Cs₂Ag₂TiTe₄ in P4₂/mcm, No. 132 | HSE06 | calculated minimum direct energy gap: 1.97 eV
Li3Ti7Ir7Cu3Ga3Sb4 in R3 | HSE06 | calculated minimum direct energy gap: 1.37 eV
KCdAlP₂ in P2/m, No. 10 | HSE06 | calculated minimum direct energy gap: 1.90 eV
GeMoO₅ in P4/n, No. 85 | r2SCAN+U | calculated minimum direct energy gap: 3.23 eV